Simulation summary

BaAg2Ga5 in Immm, No. 71; r2SCAN meta-GGA; abs. cross section per particle volume (small sphere in water, 400–700 nm) 13 μm²/μm³; abs. cross section per particle volume (small sphere in water, 700–1350 nm) 3.7 μm²/μm³
Cs3In2I7 in I4/mmm, No. 139; r2SCAN+rVV10; abs. cross section per particle volume (small sphere in water, 400–700 nm) 4.0 μm²/μm³; abs. cross section per particle volume (small sphere in water, 700–1350 nm) 15 μm²/μm³